magnesium gallium oxide (MgGa2O4) [P4122, No. 91], Sm substituting for Mg, growth conditions giving the lowest defect formation energy
functional: r²SCAN with HSE06 band edges
remark: further charges may be stable
formation energy with the Fermi level at midgap: 1.58 eV

cubic BaZrO3 [Pm-3m], interstitial Ba, in the growth that favours it most
functional: r²SCAN with HSE06 band edges
formation energy with the Fermi level at midgap: 4.10 eV

AuSbO3 [#12], Fe(Sb) defect, at the chemical potentials of the host's decomposition phases
functional: r²SCAN with HSE06 band edges
remark: The perfect crystal gains by a distortion that a defect or a carrier set off in another calculation, so it is probably unstable at 0 K, and these numbers are for the undistorted form
formation energy with the Fermi level at midgap: 0.82 eV

delafossite GaCuO2 [#166], Mg(Ga) defect, defect formation energy minimized over growth conditions
functional: r²SCAN with HSE06 band edges
remark: further charges may be stable
formation energy with the Fermi level at midgap: -0.03 eV

tetragonal double perovskite GaSr2SbO6, W(Sb) defect, defect formation energy minimized over growth conditions
functional: r²SCAN with HSE06 band edges
remark: further charges may be stable
formation energy with the Fermi level at midgap: -1.18 eV

rhombohedral SmOF, O(F) defect, defect formation energy minimized over growth conditions
functional: r²SCAN with HSE06 band edges
formation energy with the Fermi level at midgap: -0.55 eV

VScTe2O8 [#14], Mo(V) defect, defect formation energy minimized over growth conditions
functional: r²SCAN+rVV10 with HSE06 band edges
formation energy with the Fermi level at midgap: -0.28 eV

rhombohedral AlBiO3, Pb(Bi) defect, defect formation energy minimized over growth conditions
functional: r²SCAN with HSE06 band edges
remark: further charges may be stable
formation energy with the Fermi level at midgap: 0.24 eV

Cs3LiTi7O16 [P1], Al on Ti's site, site 1a at 0.2 0.1 0.62, in the growth that favours it most
functional: r²SCAN with HSE06 band edges
formation energy with the Fermi level at midgap: 0.61 eV

zincblende AlN, vanadium-for-Al substitution, defect formation energy minimized over growth conditions
functional: r²SCAN with HSE06 band edges
formation energy with the Fermi level at midgap: 1.09 eV

Tb3ONSe2 [#12], O(Se) defect, 4i site at (0.21, 0, 0.15), under the growth conditions most favorable for the defect
functional: r²SCAN with HSE06 band edges
formation energy with the Fermi level at midgap: 1.47 eV

monoclinic BiBa2SbO6, Sn(Bi) defect, defect formation energy minimized over growth conditions
functional: r²SCAN with HSE06 band edges
formation energy with the Fermi level at midgap: 0.20 eV

ferroelectric orthorhombic HfO2, Mg(i) defect, defect formation energy minimized over growth conditions
functional: r²SCAN with HSE06 band edges
remark: further charges may be stable
formation energy with the Fermi level at midgap: 1.38 eV

defect chalcopyrite Ga2ZnSe4, Mn(Zn) defect, defect formation energy minimized over growth conditions
functional: r²SCAN with HSE06 band edges
remark: further charges may be stable
formation energy with the Fermi level at midgap: 0.01 eV

CaB4S7 [Pmn21], interstitial B, in the growth that favours it most
functional: r²SCAN with HSE06 band edges
remark: further charges may be stable
formation energy with the Fermi level at midgap: 3.17 eV

Ba4Hf3O10 [I4/mmm], interstitial Ba, in the growth that favours it most
functional: r²SCAN with HSE06 band edges
formation energy with the Fermi level at midgap: 1.52 eV

CaMgGe2O6 [C2/c], Ca on Mg's site, in the growth that favours it most
functional: r²SCAN with HSE06 band edges
formation energy with the Fermi level at midgap: 0.41 eV

double perovskite NbInBa2O6, F(O) defect, defect formation energy minimized over growth conditions
functional: r²SCAN with HSE06 band edges
remark: further charges may be stable
formation energy with the Fermi level at midgap: -0.09 eV

NbBaSbO6 [#163], Ti(Nb) defect, defect formation energy minimized over growth conditions
functional: r²SCAN with HSE06 band edges
formation energy with the Fermi level at midgap: 0.86 eV

Rb2K2OI2 [I4/mmm], Ba on Rb's site, in the growth that favours it most
functional: r²SCAN+rVV10 with HSE06 band edges
remark: further charges may be stable
formation energy with the Fermi level at midgap: 0.61 eV

SbO(AsO4) [P212121], W on Sb's site, in the growth that favours it most
functional: r²SCAN with HSE06 band edges
remark: further charges may be stable
formation energy with the Fermi level at midgap: -0.59 eV

Ga2BaGe2O8 [#14], Co(Ga) defect, lattice site 4e (0.43, 0.08, 0.73), growth environment where the defect forms most readily
functional: r²SCAN with HSE06 band edges
remark: further charges may be stable
formation energy with the Fermi level at midgap: 0.82 eV

ordered Ba1.5Sr1.5SbN [#194], La(Ba) defect, defect formation energy minimized over growth conditions
functional: r²SCAN+rVV10 with HSE06 band edges
remark: further charges may be stable
formation energy with the Fermi level at midgap: -0.16 eV

ordered Hf0.25Zr0.75O2 [#1], Al(Hf) defect, defect formation energy minimized over growth conditions
functional: r²SCAN with HSE06 band edges
formation energy with the Fermi level at midgap: 0.98 eV

Be5Te3Se2 [I-4m2], interstitial Te, in the growth that favours it most
functional: r²SCAN with HSE06 band edges
formation energy with the Fermi level at midgap: 3.47 eV

Ca3Al3NbSi2O14 [P321], Nb vacancy, in the growth that favours it most
functional: r²SCAN with HSE06 band edges
formation energy with the Fermi level at midgap: 5.64 eV

Si, Gd(Si) defect, defect formation energy minimized over growth conditions
functional: r²SCAN with HSE06 band edges
formation energy with the Fermi level at midgap: 4.36 eV

AgGeSbO5 [#15], W(Sb) defect, defect formation energy minimized over growth conditions
functional: r²SCAN with HSE06 band edges
remark: further charges may be stable
formation energy with the Fermi level at midgap: 0.36 eV

Ag3K3As2 [#166], Mn(Ag) defect, defect formation energy minimized over growth conditions
functional: r²SCAN+rVV10 with HSE06 band edges
formation energy with the Fermi level at midgap: 1.08 eV

ZnInGaO4 [R3m], Nb on Zn's site, in the growth that favours it most
functional: r²SCAN with HSE06 band edges
remark: further charges may be stable
formation energy with the Fermi level at midgap: -2.63 eV

CrMgO4 [#63], Fe(Mg) defect, at the chemical potentials of the host's decomposition phases
functional: r²SCAN with HSE06 band edges
remark: further charges may be stable
formation energy with the Fermi level at midgap: 0.46 eV

Cu2BaO2 [#141], Ba(i) defect, defect formation energy minimized over growth conditions
functional: r²SCAN with HSE06 band edges
remark: further charges may be stable
formation energy with the Fermi level at midgap: 2.48 eV